Calculations on a Ga DB (N_3 back-bonds) with added Cl near the SiO2/GaN(1-100) interface (at a depth of 0.6 Å in the GaN from interface 1) with HSE06 (remark: one site in one model; shallow levels aren't counted; a lower structure may be missing; the passivant also bonds to other atoms; its depth differs with its charge) yield a stable charge state at the VBM of GaN of 2 e and a q(EF = E_CBM), GaN of 0.00 e.